First-principles data

[LAK] interstitial fluorine in an a-HfO2 stack contacted on both sides by TiN(001) electrodes, with an O excess of 5.2 nm⁻², N = 8.6×10¹³ cm⁻², 2.5 Å from the electrode's outermost plane at interface 1 (remark: one site in one model; includes a wider rearrangement of the stack; not checked against measurements): defect formation energy, EF set by the metal electrode, μ from the total energy of the F2 molecule = -2.76 eV